Simulation summary

layered LiNbO2 by DFT (LDA) -> ΔH_f -2.75 eV/atom